Within r2SCAN+rVV10, Hg<sub>3</sub>BeSe<sub>4</sub> in I-42m is found to have a shear modulus of 19 GPa and a Young's modulus of 51 GPa.